Q: What does r²SCAN give for potassium niobium oxide (#148)?
A: The low-frequency dielectric constant is 11.6.
In experiments on KNbO3 (perovskite, Amm2), the static permittivity is 700 (298 K).